First-principles data

When ZnPr$_2$BaS$_5$ (I4/mcm, tetragonal) is calculated with DFT-HSE06 (remark: 4f levels left out), the theoretical band gap is 2.10 eV. When TiNiLi$_2$O$_4$ (P2/m, monoclinic) is calculated with r2SCAN+U, the energy above hull is 38 meV/atom and the density is 4.27 g/cm³.